Within PBEsol on HSE06 geometries, an O vacancy with added Cl (charge +3; 0.5 Å into the amorphous SiO2 from the interface; nearest its centre are Cl at 0.0 Å, O at 1.7 Å and O at 2.4 Å) in a stack of o-Hf0.5Zr0.5O2(100)/a-SiO2 heterostructure (remark: atoms' shifts narrowly missed their lab check; one small model of the interface; the alloy is an ordered stand-in) is found to have an initial-state Zr 3d binding-energy shift caused by the defect (one atom 3.1 Å from the defect's centre) of 0.70 eV, an initial-state O 1s binding-energy shift caused by the defect (one atom 3.2 Å from the defect's centre) of 0.77 eV, an initial-state Si 2p binding-energy shift caused by the defect (one atom 3.2 Å from the defect's centre) of 1.11 eV, an initial-state O 1s binding-energy shift caused by the defect (mean over 2 atoms 3.3 Å from the defect's centre) of 0.67 eV, an initial-state O 1s binding-energy shift caused by the defect (one atom 3.4 Å from the defect's centre) of 0.65 eV and an initial-state O 1s binding-energy shift caused by the defect (one atom 3.5 Å from the defect's centre, the 4th highest in value of 4 sorts there) of 0.63 eV.